We ran r2SCANh on In$_{11}$Ga$_{12}$Ge$_{2}$P$_{23}$ (space group Pm, no. 6) and found that its E$_{form}$ is -0.40 eV/atom.
When CsLaThGeS$_{2}$(11-20) (space group P3m1, no. 156) is calculated with r2SCAN+rVV10, the γ$_{surf}$ is 1.01 J/m².
When NaSnP (space group R3m, no. 160) is calculated with r2SCAN+rVV10, the mean atomic volume is 25.3 Å³/atom.
We ran hybrid DFT (HSE06) on AgInV2O7 (space group C2) and found that its mean atomic volume is 14.1 Å³/atom.